First-principles data

| Compound | System | Theory | Remark | Average bond length of 1-fold cation-coordinated H2O at the termination with the higher vacuum level [Å] | Average Bader charge of H2O bonded to 1 cation on the surface with the higher vacuum level [e] |
|---|---|---|---|---|---|
| a free-standing (010) film of 6 cation layers cut from non-polar orthorhombic (Pbcn) Hf0.5Zr0.5O2 | indexed on a 4.9 × 5.7 × 5.2 Å cell, Hf and Zr in alternate planes, with 1 H2O taken up on each face per 26 Å² cell | r2SCAN+rVV10 | not checked against measurements; it may have no barrier to the lower form; sensitive to the arrangement of H; only metastable | 2.30 | 0.01 |